| Compound | Symmetry | Functional | Remark | Energy of formation [eV/atom] |
|---|---|---|---|---|
| tetragonal ZrNbTi2V2Ru2 | P-4m2, tetragonal | r²SCAN+D3(BJ) | - | -0.33 |
| cubic Ca2NdRuO6 | Fm-3m, cubic | SOGGA11 | doubtful | -1.87 |
| tetragonal AgAlOSe | P4/nmm, tetragonal | MACE-MPA-0 (machine-learned potential) | doubtful: it includes the strain energy of another functional's geometry | -1.04 |
| Ga8As7Sb | I-42m | GGA-PBEsol | - | -0.28 |